Task: estimate the transition-state theory on r2SCAN+rVV10 result for the reaction O-SiHCl2* + H2O → O-SiCl2(OH)* + H2 (co-reactant's ligand exchange; following O-H* + SiHCl3 → O-SiHCl2* + HCl; the grafted Si is bonded to one O of the surface) on α-cristobalite SiO2(101) with 4.9 single silanols per nm² (1.63 nm² cell) (remark: this method missed its lab check on barriers).
Answer: log10 of the rate of crossing the barrier in s⁻¹ (from the gas at 1 Torr, per free site, 100 °C) -5.5, log10 of the rate of crossing the barrier in s⁻¹ (from the gas at 1 Torr, per free site, 200 °C) -4.3, log10 of the rate of crossing the barrier in s⁻¹ (from the gas at 1 Torr, per free site, 300 °C) -3.5, log10 of the rate of crossing the barrier in s⁻¹ (from the gas at 1 Torr, per free site, 400 °C) -2.9, log10 of the rate constant of crossing the barrier in s⁻¹ (from the adsorbed state, 100 °C) -3.7 and log10 of the rate constant of crossing the barrier in s⁻¹ (from the adsorbed state, 200 °C) -0.6